First-principles data

nickel nitride (Ni₈N) (Fm-3m, cubic), spin-polarized, FM by DFT (PBEsol) → volume per atom 10.0 Å³/atom
Sn3PbO8 (Pm) by DFT (r2SCAN) → volume per atom 12.1 Å³/atom
Hf₅Ag₃ intermetallic (P4/mmm, tetragonal) by DFT (r2SCAN) → volume per atom 20.1 Å³/atom
LiLuNiSi (F-43m) by MACE-MPA-0 (machine-learned potential) → volume per atom 14.5 Å³/atom